Simulation summary

Q: What does r²SCAN give for Zr5Cd3 intermetallic in P4/mmm?
A: The maximum ρλ over the transport axes is 60.5 ×10⁻¹⁶ Ω m² and the current spin polarisation P is -3 %.